body-centered cubic Mo: theory against experiment

Lattice thermal conductivity at 300 K
- expt.: 140 W/(m K) (thermal conductivity, at STP)
- expt.: 1.39 W/(cm K), or 139 W/(m K) (thermal conductivity, 273.2 K, provisional value)
- expt.: 142 W/(m K) (thermal conductivity, bcc, 293 K)
- expt.: 1.46 W/(cm K), or 146 W/(m K) (thermal conductivity, drawn)
- calculated, r²SCAN: 91 W/(m K)

Density
- expt.: 10.2 g/cm³ (bcc, 298 K)
- expt.: 10.222 g/cm³ (298 K, directly measured density)
- expt.: 10.22 g/cm³ (bcc, 293 K)
- calculated, r²SCAN: 10.18 g/cm³
- calculated, PBEsol: 10.38 g/cm³
- calculated, LDA: 10.54 g/cm³
- calculated, r²SCAN+rVV10: 10.26 g/cm³
- calculated, PBE: 10.09 g/cm³

Melting point
- expt.: 2620 °C, or 2893 K (approximate)
- calculated, PBEsol: 2788 K
- calculated, r²SCAN: 2844 K